migration of Zn atoms through the bulk rhodium lattice; RPBE (remark: the same calculation in r2SCAN missed its lab check); vacancy-mediated migration barrier of substitutional Zn on Rh sites, as an Zn–vacancy pair: 1.59 eV